{"formula": "IrCeCa₂", "sg": "Cmcm", "xc": "HSE06", "volume [Å³ per atom]": 31.7}
{"formula": "ZnMgSrF₆", "sg": "P312", "case": "under biaxial strain of +0.5% in the (0001) plane", "xc": "PBEsol", "volume [Å³ per atom]": 13.9}